[DFT (r2SCAN)] Ba6ZrO8 (Fm-3m): bulk modulus = 80 GPa
[TASK] tetragonal MoScBaKO6 (P42/mmc, no. 131): calculated excess of the least direct gap over the band gap in TASK = 0.00 eV
[DFT (r2SCAN)] Dy4O5Se (P-3m1) (remark: 4f levels left out): calculated least direct gap = 2.90 eV
[hybrid DFT (HSE06)] tetragonal GaLu3Ca2Si2O12 (I41/acd, no. 142): calculated least direct gap = 5.46 eV
[DFT (r2SCAN)] monoclinic Re5In3Rb2O20 (C2, no. 5): shear modulus = 7 GPa, Young's modulus = 18 GPa
[r²SCAN+rVV10] Cs2PbC14Bi6 (Pm): net moment = 0.00 μB/atom
[DFT (r2SCAN)] cubic ZnCo4Ta3 (Im-3m, no. 229): energy of formation = -0.12 eV/atom
[r²SCAN+U] monoclinic Mo7Mg3O24 (001) (P21, no. 4), on: anion: adsorption energy of CH3 on an anion = -1.16 eV